{"formula": "Ca-Mg-Au compound CaMg2Au2", "sg": "I4/mmm, no. 139", "case": "cadmium dopant on a calcium site, 1-in-5 replacement", "xc": "DFT (r2SCAN)", "DOS near EF (about ±0.4 eV) [states/eV per atom]": 0.378}
{"formula": "Ti2Pt9Ge (titanium platinum germanide)", "sg": "P4/mmm, no. 123", "case": "neutral platinum vacancy (site 3 of 4), periodic cell with 24 atoms", "xc": "hybrid DFT (HSE06)", "remark": "doubtful: the average over energy may be far from the value at the Fermi level itself, and can even change the other way", "DOS near EF (about ±0.4 eV) [states/eV per atom]": 0.244}
{"formula": "Cu-Al compound CuAl5", "sg": "P-6m2, no. 187", "case": "neutral aluminum vacancy (site 3 of 3), periodic cell with 24 atoms", "xc": "LAK", "DOS near EF (about ±0.4 eV) [states/eV per atom]": 0.376}
{"formula": "Y8SiAs4S3", "sg": "R-3m, no. 166", "case": "germanium dopant on an arsenic site (site 1 of 2), 1-in-8 replacement", "xc": "hybrid DFT (HSE06)", "DOS near EF (about ±0.4 eV) [states/eV per atom]": 0.181}
{"formula": "La2CoCuC (lanthanum cobalt copper carbide)", "sg": "P4/mmm, no. 123", "case": "silver dopant on a copper site, 1-in-6 replacement", "xc": "DFT (r2SCAN)", "DOS near EF (about ±0.4 eV) [states/eV per atom]": 0.556}
{"formula": "Sn3GeSi10", "sg": "Cm, no. 8", "case": "gallium dopant on a silicon site (site 9 of 10), 1-in-50 replacement", "xc": "r²SCAN+SOC", "DOS near EF (about ±0.4 eV) [states/eV per atom]": 0.057}
{"formula": "Nb2Sn2Te5SSe2", "sg": "Cm", "xc": "r²SCAN+rVV10", "DOS near EF (about ±0.4 eV) [states/eV per atom]": 0.479, "NbSnS3Se–NbSnTe3Se mixing energy (Pm endmembers as reference) [meV atom⁻¹]": 13.99}
{"formula": "Fe-Co compound Fe3Co4", "sg": "R-3m, no. 166", "xc": "DFT (LDA)", "DOS near EF (about ±0.4 eV) [states/eV per atom]": 1.110, "DOS spin polarization near EF [%]": -64.14, "maximum local spin moment [Bohr magnetons]": 2.607}
{"formula": "Mg4Au3Ga", "sg": "P4/mmm", "case": "Si substituting for Ga, 1 in 4", "xc": "hybrid DFT (HSE06)", "DOS near EF (about ±0.4 eV) [states/eV per atom]": 0.269}
{"formula": "Cs2NaVI6 (cesium sodium vanadium iodide)", "sg": "P-3m1, no. 164", "xc": "PBEsol+SOC", "DOS near EF (about ±0.4 eV) [states/eV per atom]": 0.430, "maximum local spin moment [Bohr magnetons]": 1.979, "magnitude of the largest atomic orbital magnetic moment [Bohr magnetons]": 0.128}
{"formula": "CaCu3Se3 (calcium copper selenide)", "sg": "R-3, no. 148", "case": "lead dopant on a calcium site, 1-in-4 replacement", "xc": "DFT (PBEsol)", "DOS near EF (about ±0.4 eV) [states/eV per atom]": 0.565}
{"formula": "Ti-Ta-Mo-Ru compound TiTaMoRu", "sg": "F-43m, no. 216", "case": "neutral ruthenium antisite on the titanium site, periodic cell with 32 atoms", "xc": "PBEsol+SOC", "DOS near EF (about ±0.4 eV) [states/eV per atom]": 0.603}
{"formula": "Mn-Au-Ga compound MnAu2Ga", "sg": "Fm-3m, no. 225", "xc": "AM05", "DOS near EF (about ±0.4 eV) [states/eV per atom]": 0.417, "DOS spin polarization near EF [%]": -20.09, "maximum local spin moment [Bohr magnetons]": 3.823}
{"formula": "Ca2TiPt3Si4", "sg": "P-4m2", "case": "neutral Si interstitial, 30-atom cell", "xc": "hybrid DFT (HSE06)", "DOS near EF (about ±0.4 eV) [states/eV per atom]": 0.345}
{"formula": "Pt2B (platinum boride)", "sg": "P63/mmc, no. 194", "xc": "AM05", "DOS near EF (about ±0.4 eV) [states/eV per atom]": 0.508}
{"formula": "YTa2N4 (yttrium tantalum nitride)", "sg": "Cmcm, no. 63", "case": "arsenic dopant on a nitrogen site (next to 3 Ta and 2 Y), 1-in-24 replacement", "xc": "OFR2", "DOS near EF (about ±0.4 eV) [states/eV per atom]": 0.180}
{"formula": "Y3ZrRh4", "sg": "P4/mmm", "xc": "r²SCAN+SOC", "DOS near EF (about ±0.4 eV) [states/eV per atom]": 0.551}
{"formula": "Ba-Ca-Au compound Ba3CaAu", "sg": "Pm-3m, no. 221", "case": "neutral calcium vacancy, periodic cell with 35 atoms", "xc": "DFT (r2SCAN)", "DOS near EF (about ±0.4 eV) [states/eV per atom]": 1.228}
{"formula": "TaWCr2", "sg": "P4/mmm", "xc": "r²SCAN+rVV10", "DOS near EF (about ±0.4 eV) [states/eV per atom]": 0.593}
{"formula": "Gd-Pd-In compound Gd2Pd6In", "sg": "P-3m1, no. 164", "xc": "LDA+U+SOC", "DOS near EF (about ±0.4 eV) [states/eV per atom]": 0.372, "maximum local spin moment [Bohr magnetons]": 6.871, "magnitude of the largest atomic orbital magnetic moment [Bohr magnetons]": 0.010}
{"formula": "pyrite-type Ir3Te8", "sg": "R-3, no. 148", "case": "iodine dopant on a tellurium site (4-fold site), 1-in-32 replacement", "xc": "vdW-DF2", "DOS near EF (about ±0.4 eV) [states/eV per atom]": 0.294}
{"formula": "Pt-Au compound Pt3Au2", "sg": "P-3m1, no. 164", "case": "neutral interstitial carbon atom, periodic cell with 35 atoms", "xc": "DFT (PBEsol)", "DOS near EF (about ±0.4 eV) [states/eV per atom]": 0.783}
{"formula": "In-Sn compound In5Sn3", "sg": "P4/mmm, no. 123", "case": "lead dopant on a tin site (site 1 of 2), dopant: Pb, 16.7%", "xc": "hybrid DFT (HSE06)", "DOS near EF (about ±0.4 eV) [states/eV per atom]": 0.440}
{"formula": "Ba2CaRuO6", "sg": "Fm-3m", "case": "Ta substituting for Ca, 1 in 4", "xc": "MS-B86bl", "remark": "not the ground state; doubtful: the run may have ended in a false, metastable or unconverged electronic or spin state", "DOS near EF (about ±0.4 eV) [states/eV per atom]": 0.282, "DOS spin polarization near EF [%]": 8.11, "net magnetic moment of the simulation cell (spin only) [Bohr magnetons]": 8.722, "maximum local spin moment [Bohr magnetons]": 1.792}
{"formula": "Ca-Ni-Sn compound Ca2NiSn2", "sg": "C2/m, no. 12", "case": "arsenic dopant on a tin site (9-fold site), 1-in-12 replacement", "xc": "DFT (r2SCAN)", "DOS near EF (about ±0.4 eV) [states/eV per atom]": 0.475}
{"formula": "La5Ir2O12 (lanthanum iridium oxide)", "sg": "C2/m, no. 12", "case": "neutral lanthanum vacancy (site 3 of 3), periodic cell with 38 atoms", "xc": "MS1", "DOS near EF (about ±0.4 eV) [states/eV per atom]": 0.436}
{"formula": "Pt4SSe4Te3", "sg": "Cm, no. 8", "case": "neutral platinum vacancy (next to 5 Se and 1 Te), periodic cell with 24 atoms", "xc": "rev-vdW-DF2", "DOS near EF (about ±0.4 eV) [states/eV per atom]": 0.351}
{"formula": "Fr2HgF6 (francium mercury fluoride)", "sg": "Fm-3m, no. 225", "case": "neutral fluorine vacancy, periodic cell with 36 atoms", "xc": "r²SCAN+SOC", "remark": "doubtful: the average over energy may be far from the value at the Fermi level itself, and can even change the other way", "DOS near EF (about ±0.4 eV) [states/eV per atom]": 0.590}
{"formula": "TiTaAl2", "sg": "P4/mmm", "case": "neutral Ta vacancy, 32-atom cell", "xc": "DFT (r2SCAN)", "DOS near EF (about ±0.4 eV) [states/eV per atom]": 0.582}
{"formula": "Mo-Pt-Pd compound MoPt6Pd", "sg": "P4/mmm, no. 123", "xc": "r²SCAN+SOC", "DOS near EF (about ±0.4 eV) [states/eV per atom]": 0.955}
{"formula": "AuInTe4 (gold indium telluride)", "sg": "P-1, no. 2", "xc": "hybrid DFT (HSE06)", "remark": "doubtful", "DOS near EF (about ±0.4 eV) [states/eV per atom]": 0.186}
{"formula": "Ca-La-Y-Ru compound CaLaY2Ru", "sg": "P4/mmm, no. 123", "xc": "BEEF-vdW", "DOS near EF (about ±0.4 eV) [states/eV per atom]": 1.086}